Compound & System & Functional & Vertical rise Δz of Si at 7.75 fs [Å] & Vertical rise Δz of Si at 15.96 fs [Å] & Vertical rise Δz of Si at 23.47 fs [Å] & Vertical rise Δz of Si at 33.77 fs [Å] & Vertical rise Δz of Si at 45.98 fs [Å] & Vertical rise Δz of Si at 60.39 fs [Å] \\
\hline
bare NiSi(010), in the setting Pnma, whose b is the shortest axis & recoil ejection of Si from the surface, kick along the outward normal to the Si atom, which has 4 Si-Ni and 1 Si-Si bonds to the surface and lies 0.01 Å below the highest atom, 1.13 nm² cell at 0 K, one trajectory after a recoil of 7.208 eV & r2SCAN molecular dynamics & 0.54 & 1.07 & 1.52 & 2.05 & 2.56 & 3.05 \\